Compound & Space group & System & experiment & Functional & Remark & Result \\
\hline
R8 Ge (11-20) & R-3, #148 & slab thickness 7.5 Å, H-passivated & - & LDA & doubtful: it includes the strain energy of another functional's geometry & surface formation energy with respect to the bulk and H2 molecules 0.149 J/m² \\
Bi2Se3 & Pnma & (001) surface, 11.4 Å film & - & MS2 & doubtful: it includes the strain energy of another functional's geometry & surface formation energy 0.25 J/m² \\
monoclinic MnHf5As4 & C2/m, #12 & - & - & PBE & - & magnetic moment 0.15 μB/atom \\
tetragonal YSi2NbO8 & I-4, #82 & substitutional In impurity at the Si site (site 2 of 2), sublattice concentration 1/4 & - & PBE & - & total magnetic moment per cell 1 μ_B; largest local magnetic moment (spin contribution) 0.135 μ_B \\
monoclinic ordered In1.5Ga0.5SbN & Pm, #6 & - & - & PET-OMat-S (machine-learned potential) & - & volume per atom 23.2 Å3/atom \\
orthorhombic ordered Hf0.25Ti0.75O2 & C222, #21 & substitutional N impurity at the O site (site 1 of 3), sublattice concentration 1/24 & - & PBEsol & - & lattice parameter along the a axis 5.407 angstrom; b-axis lattice constant 9.828 angstrom; c-axis length 5.416 angstrom; average distance from the dopant site to its 3 nearest neighbors 2.049 angstrom; change in average atomic volume 0.289 % \\
cubic ordered HgSe0.75S0.25 & P-43m, #215 & - & - & Stillinger-Weber (force field) & - & volume per atom 27.4 Å3/atom \\
orthorhombic Sn3Se2Te & Immm, #71 & neutral Se on the Te site, 30-atom host supercell & - & PBE & - & computed energy of the lowest unoccupied state relative to the highest occupied state 0.061 eV \\
monoclinic InSn (010) & C2/m, #12 & film thickness 8.4 Å & - & PET-OMAD-S (machine-learned potential) & - & surface formation energy 0.48 J/m² \\
SnGe13Si2 & P3m1 & In substituting for Ge (site 8 of 13), 1 in 39 & - & r2SCAN & doubtful & total magnetic moment per cell 0.101 μ_B; largest local magnetic moment (spin contribution) 0.006 μ_B \\
rhombohedral ordered Cd0.2Hg0.2Zn0.6S (11-20) & R3m, #160 & film thickness 7.8 Å & - & PBE & doubtful: it includes the strain energy of another functional's geometry & surface formation energy 0.32 J/m² \\
MoTe2 & - & nanosheet & - & LDA & - & lattice parameter along the a axis 3.455 angstrom; z_max − z_min of the atomic positions 3.583 angstrom \\
trigonal HgZn2SeTe2 & P3m1, #156 & neutral Cu interstitial, 24-atom simulation cell, with respect to the elemental phases & - & PBEsol & - & formation energy E_f 1.79 eV \\
Cd2ZnS2Se & I-4m2 & (100) surface, 8.1 Å film & - & r2SCAN & - & average nearest-neighbour interatomic distance 2.425 angstrom; z_max − z_min of the slab's atomic positions 6.728 angstrom; minimum nearest-neighbour distance 2.290 angstrom \\
monoclinic Ir2Co (001) & C2/c, #15 & film thickness 4.3 Å & - & PBEsol & doubtful & largest local magnetic moment (spin contribution) 1.510 μ_B \\
orthorhombic Al12MoNb2Ta & Pmmm, #47 & - & - & LDA & - & electronic density of states near the Fermi level (within about 0.4 eV) 0.266 states/eV per atom \\
demicheleite-(Br) (BiSBr) & Pnma, #62 & substitutional Te impurity at the Br site, x_Te = 12.5% & - & r2SCAN+D4 & - & total magnetic moment per cell 1 μ_B; largest local magnetic moment (spin contribution) 0.434 μ_B \\
zinc-blende CdO (110) & - & film thickness 3.5 Å & - & LDA & - & CBM depth below vacuum 5.13 eV \\
cubic ZnTe & F-43m, #216 & - & band gap 2.25 eV (zinc blende) & r2SCAN+D3(BJ) & - & computed energy band gap 1.91 eV \\
hexagonal InS & P63/mmc, #194 & nanosheet, 3 ML & - & PBE0@PBE & - & ionization potential 6.75 eV \\
AlGaO3 & - & (0001) thin film, approximately 9 Å thick, with Bi on the outermost Ga sites & - & HSE06@PBE & - & computed minimum vertical band gap 4.757 eV \\
cubic PbSn3Cs4F12 & Im-3m, #229 & - & - & PBE & doubtful: it includes the strain energy of another functional's geometry & mixing energy relative to CsPbF3 and CsSnF3 in the Pm-3m structure 0.296 meV atom⁻¹ \\
RbTlO & P4/nmm & (100) surface, 7.6 Å film & - & PBEsol & - & average nearest-neighbour interatomic distance 2.285 angstrom; z_max − z_min of the slab's atomic positions 5.154 angstrom; minimum nearest-neighbour distance 2.054 angstrom \\
rhombohedral AlInCdO4 & R3m, #160 & - & - & MACE-MPA-0 (machine-learned potential) & - & Voigt–Reuss–Hill shear modulus 42.10 GPa; Hill Young's modulus EH 115.1 GPa; elastic tensor component C11 198.5 GPa; elastic tensor component C12 103.5 GPa; elastic tensor component C13 107.9 GPa; elastic tensor component C33 273.1 GPa \\
CuPt-ordered In0.5Ga0.5Sb (11-20) & R3m, #160 & film thickness 8.9 Å & - & PBE+D4 & doubtful: it includes the strain energy of another functional's geometry & surface formation energy 0.55 J/m² \\
trigonal ordered AlAs0.5P0.5 (11-20) & P3m1, #156 & film thickness 7.8 Å & - & PBE & doubtful: it includes the strain energy of another functional's geometry & surface formation energy 0.70 J/m² \\
monoclinic ordered Ba1.5Sr1.5P2O8 & C2/m, #12 & - & - & PBE & doubtful: it includes the strain energy of another functional's geometry & formation energy from the elements -2.88 eV atom⁻¹ \\
tetragonal NiCoMn2 (110) & P4/mmm, #123 & film thickness 8.1 Å & - & PBEsol & - & electronic density of states near the Fermi level (within about 0.2 eV) 1.122 states/eV per atom; spin polarisation near the Fermi level 38.88 %; largest local magnetic moment (spin contribution) 3.452 μ_B \\
Cu2Sb-type MnAlGe & P4/nmm & (100) surface, 5.8 Å film & - & rVV10 & - & work function Φ 4.68 eV \\
monoclinic AgBP2S6 & C2, #5 & nanosheet, 1-layer slab & - & r2SCAN+rVV10 & - & formation energy from the elements -0.20 eV atom⁻¹ \\
rock-salt TiN (001) & - & film thickness 6.3 Å & - & PBEsol & - & average nearest-neighbour interatomic distance 2.041 angstrom; z_max − z_min of the slab's atomic positions 4.346 angstrom; minimum nearest-neighbour distance 1.973 angstrom \\
tetragonal ZrO2 (100) & - & film thickness 9.0 Å & - & LAK & - & ionization potential 5.42 eV \\